First-principles data

Q: What does B2GP-PLYP-D3(BJ)//ωB97X-D3(BJ) give for the gas-phase dissociative ionization e⁻ + BCl(NMe2) → BCl⁺ + NMe2 + 2 e⁻ (remark: not checked against measurements)?
A: The thermodynamic threshold (T = 0 K) is 13.53 eV.

Q: What does transition-state theory on optB88-vdW//r²SCAN+rVV10 (no better than guessing on published processes) give for the initial uptake of tetrakis(dimethylamido)hafnium after the inhibitor acetylacetone (enol) (100 Pa; a full layer wherever it stays) on bare Co(0001) vs. a-HfO<sub>2</sub> (6.7 OH/nm²) (precursor pressure of 10 Pa) (remark: r2SCAN+rVV10 missed its lab check on sticking probabilities; first steps on ideal surfaces, not a film's selectivity; one patch of a glass that a learned potential made; the limits are for a further step that takes 1 s or no time; this approach missed its lab check on selectivity; uptake on Co(0001) is rough; uptake on HfO2 may be too low)?
A: The lower bound on log10(r<sub>uptake</sub> on Co(0001) / r<sub>uptake</sub> on HfO<sub>2</sub>) at 150 °C is -3.7, the lower bound on log10(r<sub>uptake</sub> on Co(0001) / r<sub>uptake</sub> on HfO<sub>2</sub>) at 250 °C is -2.8, the lower bound on log10(r<sub>uptake</sub> on Co(0001) / r<sub>uptake</sub> on HfO<sub>2</sub>) at 350 °C is -2.1, the upper end of the range of log10(rate on Co(0001) / rate on HfO<sub>2</sub>) for uptake at 150 °C is 2.4, the upper end of the range of log10(rate on Co(0001) / rate on HfO<sub>2</sub>) for uptake at 250 °C is 4.9 and the upper end of the range of log10(rate on Co(0001) / rate on HfO<sub>2</sub>) for uptake at 350 °C is 5.0.

Task: estimate the HSE06 on r²SCAN+rVV10 geometries result for monoclinic (P21/c) ZrO2 with Y on 6.25% of the cation sites and Ta on 6.25% of the cation sites (clamped to the polar phase's (001) plane at -2% biaxial strain, in its own lowest orientation, one quasi-random Zr28Y2Ta2O64 cell) (remark: not checked against measurements).
Answer: calculated band gap (counting any defect levels) 5.20 eV

Q: What does r²SCAN-D4//ωB97X-D3(BJ) give for the gas-phase EI fragmentation pathway GeHI<sub>2</sub> + e⁻ → GeI<sub>2</sub> + H⁺ + 2e⁻ (remark: not checked against measurements)?
A: The thermodynamic threshold (T = 0 K) is 15.19 eV.

Task: estimate the B2GP-PLYP-D3(BJ)//ωB97X-D3(BJ) result for the gas-phase dissociative ionization e⁻ + SiH2(NCO) → SiH(NCO) + H⁺ + 2 e⁻ (remark: not checked against measurements).
Answer: thermodynamic threshold (T = 0 K) 16.11 eV

Q: What does HSE06 hybrid DFT give for substitutional Cr on the Al site (CrAl) in InAl<sub>7</sub>N<sub>8</sub> (No. 8) (at the 4b lattice site of an ordered alloy, with 4 nitrogen neighbours averaging 1.89 Å from the site, atoms exchanged with the pure elemental phases) (remark: a hybrid suits this metal reservoir poorly; not checked against measurements)?
A: The defect formation enthalpy with the Fermi energy at midgap is 2.89 eV, the favoured charge state with the Fermi energy at the middle of the band gap is 0.00 e, the formation energy (charge +2, Fermi level at VBM) is 0.38 eV, the formation energy (charge +1, Fermi level at VBM) is 0.63 eV, the formation energy (charge 0, Fermi level at VBM) is 2.89 eV and the formation energy (charge -1, Fermi level at VBM) is 6.50 eV.

Q: What does HSE06 ΔSCF on r²SCAN+rVV10 geometries give for a surface O atom (bonded to H and 2 Zr; 0.1 Å above the adsorbate-free surface's top heavy atom) beside reacted H2S (split into SH (on Zr) and H (on O)) on clean (-111) face of ZrO<sub>2</sub> in the monoclinic phase (adsorbed at a surface density of 0.75 × 10¹⁴ per cm²) (remark: its lab check passed, but had no case like this; other products may be lower)?
A: The O 1s XPS binding energy referred to the vacuum level of the surface before adsorption and calibrated to a single measured peak is 536.67 eV and the O 1s BE shift from the substrate signal is 1.49 eV.

Task: estimate the r2SCAN meta-GGA result for an O atom (bonded to 3 In and 1 Ga; 2.49 Å from the defect) at interstitial H (charge -1; as H on metal; nearest metals Zn at 1.6 Å, In at 1.8 Å, In at 3.0 Å, Ga at 3.2 Å and In at 3.2 Å) in amorphous multicomponent oxide with In, Ga and Zn cations in a mole ratio of 4:1:1 (remark: not checked against measurements; a learned potential made the glass; usually not the lowest form at this charge; without the cell's charged background, about 0.2 eV higher per unit of positive charge; with the core hole its sign may differ).
Answer: initial-state O 1s binding energy relative to the average for oxygen in the defect-free film -0.04 eV and O 1s binding energy shift in the initial-state approximation, relative to the same atom without the defect -0.10 eV

Task: estimate the RPBE ΔSCF on r²SCAN+rVV10 geometries result for a surface Al atom (bonded to 6 Ru and 4 Al, and to W of the adsorbate; 0.1 Å below the adsorbate-free surface's top heavy atom; one of 2 alike) beside reacted WCl5 (split into Cl3W (on Al and Ru) and 2 × Cl (on Al and Ru)) on bare RuAl(110) (coverage 1.00 per nm²) (remark: its lab check passed, but had no case like this; other products may be lower).
Answer: Al 2p3/2 BE shift from the substrate signal 0.30 eV

Task: estimate the PBEsol on r²SCAN+rVV10 geometries result for silicon substituted on the hafnium site at the 180° domain wall on (110) in ferroelectric Pca2_1 HfO<sub>2</sub> (with the tetragonal pattern reversed and the polar layers in register, charge 0, defect at (0, 0, 0) of the non-polar parent's cell, one defect per 73 Å² of wall) (remark: not checked against measurements).
Answer: absolute energy difference between the two domains 0.001 eV

Q: What does HSE06-D3(BJ)//r²SCAN+rVV10 give for the reaction O-Si(nPr)(OMe)2* + H2O → O-Si(nPr)(OH)(OMe)* + MeOH (co-reactant's ligand exchange; following O-H* + Si(nPr)(OMe)3 → O-Si(nPr)(OMe)2* + MeOH; the grafted Si is bonded to one O of the surface) on a-SiO<sub>2</sub> surface, OH coverage 4.1 nm⁻² (cell cross-section 1.45 nm² parallel to the surface) (remark: r2SCAN+rVV10 missed its lab check on barriers; one patch of a glass that a learned potential made)?
A: The activation energy from the adsorbed state is 1.04 eV, the TS energy vs. separated reactants is 0.70 eV, the E<sub>b</sub>,rev referenced to the adsorbed products is 0.89 eV and the overall activation energy, largest rise from any state to a later one, with desorption included is 1.04 eV.

Task: estimate the B3LYP-D4/C-PCM result for the intermediate in the aqueous cleavage of the Ga-O bond of GaF2(H2O)-OGa(OH)2(H2O) (a cluster model of Ga2O3) by HF with H3O⁺ (3 further explicit waters, etchant at 1 mol/L, its parts already together, a path on which the metal first binds the new group; at this point: with the bond whole and a new group other than water on the metal).
Answer: r(Ga–O_leaving) 1.923 Å

Task: estimate the PBEsol on HSE06 geometries result for a H–F defect pair (H<sub>i</sub>–F<sub>i</sub>) in bixbyite indium oxide (charge +1, spin 1/2, about C1 symmetry, nucleus: In with 6 O at 2.09 to 2.24 Å, 2.24 Å from the atom with the most spin) (remark: the defect's images may have set the spin's place; the isotropic part lacks core polarization).
Answer: A<sub>iso</sub>(¹¹⁵In) -152 MHz and b(¹¹⁵In) (A∥ = a + 2b) -0.55 MHz

Q: What does r²SCAN-D4//ωB97X-D3(BJ) give for the gas-phase dissociation CrO2Br → CrOBr + O (remark: not checked against measurements; the double hybrid and the other functionals disagree)?
A: The bond dissociation energy (BDE) at 0 K is 5.13 eV.

Task: estimate the LAK on r²SCAN geometries result for an O atom (bonded to 1 In, 1 Ga and 2 Zn; to 1 In, 1 Ga and 1 Zn without the defect; 3.80 Å from the defect) at interstitial H (charge +1; as a hydroxyl; nearest metals In at 2.6 Å, Zn at 2.6 Å, In at 2.6 Å, Ga at 2.7 Å and Zn at 2.9 Å) in amorphous InGaZnO4 (cooled at 3 K/ps) (remark: such values missed their lab check; a learned potential made the glass; includes a lasting rearrangement of the glass; the sign means little, as η is near 1).
Answer: ¹⁷O quadrupole coupling C_Q (eQV_zz/h) 2.17 MHz

Task: estimate the B2GP-PLYP-D3(BJ)//ωB97X-D3(BJ) result for the gas-phase dissociative ionization e⁻ + CuEt → Cu⁺ + C2H5 + 2 e⁻ (remark: not checked against measurements).
Answer: thermodynamic threshold (T = 0 K) 10.02 eV